First-principles data

* monoclinic K<sub>4</sub>HClBr<sub>2</sub> (space group P2/m, No. 10), Se<sub>Cl</sub> center, 1 in 4: DFT-HSE06 substitution energy 3.19 eV
* GeS2 (space group Fdd2), Pt substituting for Ge (site 2 of 2), 1 in 12: DFT-r2SCAN substitution energy 2.37 eV
* ScRhNiZn (space group F-43m), Pd substituting for Ni, 1 in 8: r2SCAN+rVV10 substitution energy -0.84 eV
* tetragonal niobium telluride Nb<sub>5</sub>Te<sub>4</sub> (space group I4/m, No. 87), Re<sub>Nb</sub> center (12-fold site), 1 in 25: DFT (LDA) (remark: doubtful: it includes the strain energy of another functional's geometry) substitution energy 1.97 eV